Task: estimate the BEEF-vdW result for Ca2BiSb2 [Immm, orthorhombic].
Answer: enthalpy of formation -0.67 eV/atom

Q: What does PBEsol give for Hg2Tl4ClF3 [C222, orthorhombic]?
A: The enthalpy of formation is -1.09 eV/atom.

Q: What does LDA give for Cd2SPo [I-42d]?
A: The enthalpy of formation is -0.36 eV/atom.

Task: estimate the MS1 result for Ga4B3P7 [R3m, rhombohedral] (remark: doubtful: it includes the strain energy of another functional's geometry).
Answer: enthalpy of formation -0.21 eV/atom

Q: What does r2SCAN give for ordered Ba0.75Sr0.25NiSi [I4mm, tetragonal]?
A: The enthalpy of formation is -0.52 eV/atom.

Task: estimate the HSE06 result for YNi4Si [Cmmm, orthorhombic].
Answer: enthalpy of formation -0.58 eV/atom

Q: What does r2SCAN+SOC give for TlAsSe2 [R3m]?
A: The enthalpy of formation is -0.20 eV/atom.

Q: What does r2SCAN give for Mn2InSbO6 [R3, rhombohedral] (remark: not the ground state)?
A: The enthalpy of formation is -1.80 eV/atom.